Ba2Mg6ZnGa (R-3m) | DFT-r2SCAN | width of hyperbolic range: 0.00 eV | mean interband ε2 from 800 to 2500 nm: 40
BaNiUS3 (Cmcm) | DFT-r2SCAN | site moments (Ni): -0.31 μB | site moments (U): 2.04 μB
Ca2MgPt4Si3 (P-4m2) | DFT-r2SCAN | resistivity times mean free path along worst axis: 29.3 ×10⁻¹⁶ Ω m²
Y2Pd4GaAl3 (P-4m2) | DFT-r2SCAN | formation energy: -0.88 eV/atom
CaZn2Al (Cmcm) | DFT-r2SCAN | unscreened plasma energy of free electrons: 4.88 eV | least unscreened plasma energy over polarisations: 3.81 eV | lowest plasmon: 12.70 eV | plasmonic quality −ε1/ε2 at 633 nm: 0.45 | sunlight absorbed by an opaque piece: 36 % | daylight through a 10 nm film: 20 %
Au2AgIn (I4/mmm) | DFT-HSE06 | calculated band gap: 0.00 eV
Ba2V2O7 (C2/m) | r²SCAN shifted to the HSE06 gap | refractive index at long wavelengths: 1.87 | electronic permittivity: 3.48 | refractive index at 589 nm: 1.91 | birefringence at long wavelengths: 0.082 | birefringence at 589 nm: 0.088 | Abbe number: 27
K4ZnP2 (R-3m) | r²SCAN+rVV10 | electron density of states mass: 0.30 m_e | effective density of conduction states at 300 K: 4.1e+18 per cm³ | distance to the next conduction band: 1.80 eV | hole mass: 4.3 m_e | hole density of states mass: 12 m_e | effective density of valence states at 300 K: 1e+21 per cm³